At the MACE-MPA-0 (machine-learned potential) level, ZrTaWMoAl12 (Pmm2) shows a V/N of 15.4 Å^3/atom. According to PET-OMat-S (machine-learned potential), orthorhombic ordered LaNi2Si1.5Ge0.5 (Amm2) has a V/N of 16.6 Å^3/atom. At the PBE level, TaIrSi2 (Pmn21) shows a V/N of 14.5 Å^3/atom. According to PET-OMat-S (machine-learned potential), orthorhombic Ti3MoN2 (Imm2) has a V/N of 12.5 Å^3/atom.